- monoclinic Ag5Cu3 intermetallic in #10, biaxially strained by +1.6% in the (001) plane, cell otherwise fixed: PET-OMAD-S (machine-learned potential) energy relative to the unstrained cell 6.325 meV/atom, mean in-plane stress, positive in tension 4.117 GPa
- triclinic bismuth niobium oxide BiNbO4 in #2, -0.5% isotropic strain within the (010) plane: DFT-PBEsol energy relative to the unstrained cell 0.495 meV/atom, mean in-plane stress, positive in tension -0.965 GPa
- Rh3Ni3Ru2Al8 in P4/mmm, -0.5% biaxial strain in the (001) plane: SevenNet-0 (machine-learned potential) energy relative to the unstrained cell 0.283 meV/atom, mean in-plane stress, positive in tension -0.686 GPa
- orthorhombic tungsten iridium oxide WIrO4 in #65, +0.5% isotropic strain within the (100) plane: PET-OMAD-S (machine-learned potential) energy relative to the unstrained cell 0.993 meV/atom, mean in-plane stress, positive in tension 2.804 GPa
- orthorhombic titanium palladium germanide TiPdGe in #62, -0.5% uniaxial deformation along [001]: MACE-MPA-0 (machine-learned potential) energy relative to the unstrained cell 0.221 meV/atom, uniaxial stress, positive in tension -0.901 GPa
- cubic HfWMn4 intermetallic in #216, uniaxial ε_[111] = +4.5%, ε⊥ = 0: PET-OMAD-S (machine-learned potential) energy relative to the unstrained cell 23.00 meV/atom, uniaxial stress, positive in tension 12.36 GPa
- tetragonal MnFe7 intermetallic in #139, +3.6% shear deformation between [100] and [001]: MEAM (force field) energy relative to the unstrained cell 5.520 meV/atom, shear stress 4.173 GPa
- Si2GeSn in P2/m, +1.5% biaxial strain in the (010) plane: r²SCAN-L energy relative to the unstrained cell 4.719 meV/atom, mean in-plane stress, positive in tension 2.012 GPa